When Au2O3 (010) [Fdd2] (thickness t = 6.4 Å) is calculated with DFT (LDA), the computed lowest direct bandgap is 0.167 eV. We ran PBE+D3 on ZnCd2Se2Te [P3m1] and found that its computed maximum gap around the Fermi energy is 0.531 eV and its computed ε(lowest unoccupied) − ε(highest occupied) is 0.531 eV. When the (010) surface of Ba2LaTaO6 [C2/m] (12.3 Å film) is calculated with DFT-PBEsol, the CBM depth below vacuum is 1.85 eV. When InGa2PAs2 (11-20) [P3m1] (thickness t = 4.0 Å) is calculated with DFT-HSE06, the computed lowest direct bandgap is 2.546 eV.